O vacancy plus F close to the interface between amorphous Al₂O₃ and a WSe₂ monolayer, 1.7 Å deep in a-Al₂O₃, measured from interface 1
functional: HSE06+D3(BJ)
remark: one site in one model; not checked against measurements
binding energy (positive if bound) relative to interstitial F 4.1 Å into the amorphous Al2O3 (Fermi level at mid-gap of monolayer WSe2): 2.47 eV